DFT results

compound & symmetry & system & theory & remark & result \\
\hline
the reaction CNC(CH2)NC* → CH2CNC* + CN* on Co(0001) & - & - & r2SCAN+rVV10//rev-vdW-DF2 & not checked against measurements & reaction energy for separately adsorbed reactants and products 0.17 eV \\
a-SiO2 (4.1 OH/nm²) & - & tetrakis(dimethylamido)molybdenum adsorbed on a full inhibitor layer of acetic acid (bound by AcOH + OH* → C2H3O2* + H2O; 3.4 per nm²), 1.45 nm² cell & transition-state theory on optB88-vdW//r2SCAN+rVV10 & not checked against measurements; one patch of a glass that a learned potential made; the slab has a lower form; with estimated vibrations & log10 of the first-order rate constant for molecular desorption in s⁻¹ at 150 °C 11.2 \\
surface reaction CCH2CHCH(O)CHC_ads → CHCH(O)CHC_ads + CH2C_ads over Ru(0001) & - & - & rev-vdW-DF2 & not checked against measurements & reaction energy for separately adsorbed reactants and products 0.01 eV \\
otherwise H-covered Si(001)-2×1 & - & reaction SiHCl3(g) → SiHCl2* + Cl* (dissociative adsorption) at neighbouring atoms of two dimers in one row (bare Ge and bare Ge), 2.36 nm² cell & transition-state theory on r2SCAN+rVV10 & this method missed its lab check on barriers & log10 of the rate constant in s⁻¹ from the adsorbed state at 800 °C 10.5; log10 of the rate constant in s⁻¹ from the adsorbed state at 1000 °C 10.7 \\
bare Cu(111) & - & reaction HfCp(NMe2)3 → C11H22HfN3* + H* (by C-H scission; HfCp(NMe2)3 = (cyclopentadienyl)tris(dimethylamido)hafnium) at a full inhibitor layer of iodoethane (bound by EtI → C2H5* + I*; 2.7 per nm²), less one molecule per cell,, 1.48 nm² cell, gas at 10 Pa & transition-state theory on optB88-vdW//r2SCAN+rVV10 & not checked against measurements; with estimated vibrations & Arrhenius activation energy referenced to the adsorbed state at 250 °C 0.58 eV; log10(k/s⁻¹) from the adsorbed state at 250 °C 7.1; log10 of the reaction probability at 250 °C -1.1 \\
Si4O5N2 on Si(001) & - & O atom (bonded to 3 Si at 1.76 to 1.79 Å; 2.5 Å from the defect's centre; 2.3 Å into the Si from the interface) at interstitial H (charge +1; 0.9 Å into the Si from the interface) in a stack & HSE06 ΔSCF & atoms' shifts narrowly missed their lab check; one small model of the interface; includes this model's interface dipole & EB − ⟨EB⟩ for O 1s (average taken inside the amorphous Si4O5N2 without the defect) 0.77 eV \\
amorphous InGaZnO4 of low density (4.75 g/cm³) & - & O atom (bonded to 1 In, 1 Ga and 1 Zn; 3.31 Å from the defect) at an O vacancy (charge +2; the missing O was bonded to 2 In, 1 Ga and 1 Zn; nearest metals Ga at 2.1 Å, In at 2.2 Å, In at 2.7 Å, Zn at 2.9 Å and Ga at 3.1 Å) & HSE06 on r2SCAN geometries & such values missed their lab check; a learned potential made the glass; includes a lasting rearrangement of the glass & C_Q (e²qQ/h) of ¹⁷O 7.07 MHz \\
Mg-alloyed layered hexagonal ZnO (buckling fixed at zero) with an overall Mg cation fraction of 25% and layer-by-layer dopant filling of contiguous basal planes & - & stress-free, Zn36Mg12O48 cell & r2SCAN & not checked against measurements & a 3.446 Å; c 4.362 Å \\
hydrolytic cleavage of the Si–O bond in aqueous Si(CH3)3-OSi(CH3)3 & - & 3 further explicit waters, in pure water, direct path with no adduct & ωB97M-V/SMD//B3LYP-D4 & this method missed its lab check & ΔE‡_elec(gas) contribution to ΔG‡ (25 °C) 134.2 kJ mol⁻¹; continuum solvation contribution to the Gibbs energy of activation at 25 °C -24.6 kJ mol⁻¹; ZPE part of the Gibbs barrier (25 °C) 1.2 kJ mol⁻¹; thermal enthalpy term ΔH‡_therm of the Gibbs energy of activation at 25 °C -5.7 kJ mol⁻¹; entropic barrier −TΔS‡ at 25 °C 57.7 kJ mol⁻¹ \\
Si(100)-(2×1), with one Cl on each dimer atom & - & reaction Cl* + SiMe3(NMe2) → NMe2* + SiMe3Cl (SiMe3(NMe2) = (dimethylamino)trimethylsilane), 1.18 nm² cell, gas at 10 Pa & transition-state theory on rev-vdW-DF2//r2SCAN+rVV10 & this method missed its lab check on sticking probabilities; a higher saddle may lie on the way & log10 of the net rate per site in s⁻¹ at 150 °C, ignoring competing reactions -22.1; log10 of the net rate per site in s⁻¹ at 250 °C, ignoring competing reactions -18.7; log10 of the net rate per site in s⁻¹ at 350 °C, ignoring competing reactions -16.3; log10 of the net rate per site in s⁻¹ at 450 °C, ignoring competing reactions -14.6 \\
GaAs & F-43m & ordered alloy with P on 1 of 4 As sites, neutral Ga4As3P cell of symmetry P-43m, in shear on (111) along [11-2], other stresses relaxed & r2SCAN & - & strain along the plane normal under 21% shear 0.1 %; strain along the plane normal under 24.5% shear 0.1 %; strain along the plane normal under 28% shear -0.1 %; strain along the plane normal under 31.5% shear -0.4 %; strain along the plane normal under 35% shear -0.7 %; strain along the plane normal under 38.5% shear -1.1 % \\
product-complex minimum on the gas-phase potential energy surface for WF6 + SiH(NH2)3 → WHF5 + SiF(NH2)3 & - & singlet; second reactant: a molecular model of a hydride on nitride; surface modeled: silicon nitride & PBE0-D3(BJ)//ωB97X-D3(BJ) & not checked against measurements & enthalpy relative to the separated reactants at 298 K -91.1 kJ mol⁻¹ \\
native oxide of Co metal (wurtzite CoO(0001) model, 5.7 bridging OH groups per nm²) & - & reaction HfCl4 → HfCl3* + Cl* at a full inhibitor layer of butanethiol (bound by BuSH + OH* → C4H9S* + H2O; 5.7 per nm²), less one molecule per cell,, 1.40 nm² cell, gas at 10 Pa & transition-state theory on optB88-vdW//r2SCAN+rVV10 & not checked against measurements; from a constrained structure, not a true saddle; the top may be a constrained point on the way into the layer; this method nearly closes the oxide's gap; with estimated vibrations & log10(k/s⁻¹) from the adsorbed state at 250 °C -0.1 \\
wurtzite-structure GaN with 33.3% of its cation sites occupied by La & - & (0001) film at -3% biaxial strain, one quasi-random Ga32La16N48 cell, single domain & r2SCAN & not checked against measurements & C11 196 GPa; C12 112 GPa; C13 94 GPa; C33 201 GPa; C44 29 GPa \\
an interstitial O2 molecule in amorphous Ga-Zn oxide (Ga:Zn = 1:2) & - & at a site beside a void where it rests at charge 0 as a triplet O2 molecule, with O bonded to no metal, and O bonded to no metal & HSE06 (relaxed in HSE06) & a learned potential made the glass; not checked against measurements, and a related check on crystals missed; one site in one model & acceptor level (0/-) below Ec 0.63 eV \\
CF3* → CF2* + F* on Ir(211) & - & - & optB88-vdW//rev-vdW-DF2 & the same calculation in rev-vdW-DF2 missed its lab check & transition-state energy relative to the adsorbed reactant 0.05 eV \\